Computed values

[DFT-r2SCAN] YInGeS4 (space group P21), Br substituting for S (site 1 of 4), 1 in 16: total magnetic moment per cell = 1 μB, largest atomic spin magnetic moment = 0.218 μB
[DFT-r2SCAN] Hf4NbZn5 (space group P4/mmm): lattice parameter a = 3.324 angstrom, length of lattice vector c = 15.68 angstrom